Task: estimate the DFT (r2SCAN) result for CaLa2Rh in P63/mmc.
Answer: first-neighbor distance r(La–Rh) 2.86 Å and nearest-neighbour Ca–Ca distance 4.11 Å

Task: estimate the DFT (r2SCAN) result for Ca₃Pt₂Sb₃ in #63.
Answer: atomic volume 24 Å^3/atom

Task: estimate the DFT (r2SCAN) result for Ca₄InGeN₂ in #38.
Answer: imaginary part of the dielectric constant due to interband transitions at 3 eV 11 and imaginary part of the dielectric constant due to interband transitions at 5 eV 5.3

Task: estimate the DFT (r2SCAN) result for Pt(SeO₃)₂ in #205.
Answer: computed lowest direct energy gap with spin–orbit effects 1.44 eV